Formula & System & Functional & Remark & O 1s binding energy shift in the initial-state approximation, relative to the O mean in the pristine film [eV] & Initial-state O 1s core-level binding energy shift relative to the same atom in the defect-free structure [eV] \\
\hline
non-crystalline InGaZnO$_{4}$ & O atom (bonded to 1 Ga and 3 Zn; 3.77 Å from the defect) at interstitial H (charge -1; as H on metal; nearest metals In at 1.8 Å, Zn at 2.0 Å, In at 2.2 Å, In at 2.7 Å and Zn at 2.8 Å) & DFT (r2SCAN) & not checked against measurements; a learned potential made the glass; usually not the lowest form at this charge; without the cell's charged background, about 0.2 eV higher per unit of positive charge; with the core hole its sign may differ & -0.38 & -0.46 \\